Simulation summary

The (100) surface of Cu2GeSe3 (space group Cmc21) (11.7 Å film) was studied in HISS (remark: doubtful: it includes the strain energy of another functional's geometry), where its surface energy equals 0.2 J/m².